First-principles data

At the HSE03 level, InGa3NP2As (Pmm2) shows an energy relative to the composition-weighted average of In4NP2As and Ga4NP2As in their Pmm2 forms of -27.52 meV per atom.